According to ωB97M-V//PBE0-D3(BJ), gaseous ReI3 has an energy of the broken-symmetry triplet relative to the quintet of 53.0 kJ/mol and an energy of the broken-symmetry singlet relative to the quintet of 83.6 kJ/mol.

According to ωB97M(2)//PBE0-D3(BJ), gaseous MoO has an energy of the broken-symmetry triplet relative to the quintet of 20.6 kJ/mol and an energy of the broken-symmetry singlet relative to the quintet of 52.6 kJ/mol.